First-principles data

tetragonal CoGa2Rh (No. 123); DFT-r2SCAN; volume: 12.8 Å³/atom
TiV4Cr (P4/mmm); DFT-r2SCAN; real permittivity ε′ at 633 nm: 4.1; absorptive part ε_2 of the complex permittivity for 633 nm light: 23
monoclinic MoNa2O12Te4 (No. 15); DFT-r2SCAN; E above hull: 0.0 meV atom⁻¹; crystal binding energy relative to isolated atoms: 4.18 eV per atom; ρ_calc: 5.08 g/cm^3; ΔH_f (incl. SOC): -1.486 eV per atom; vs measured: density 5.086 g/cm³ (calculated from X-ray cell, X-ray diffraction)
orthorhombic AcNpO5 (No. 71); DFT-r2SCAN; shortest Np–O bond length: 1.89 Å; shortest Ac–O bond length: 2.49 Å